| Crystal | Symmetry | Theory | Lowest zone-center optical phonon frequency (negative if imaginary) [cm^-1] |
|---|---|---|---|
| HfNb3Co8Cu4 | Pm-3m, No. 221 | SevenNet-l3i5 (machine-learned potential) | 56.77 |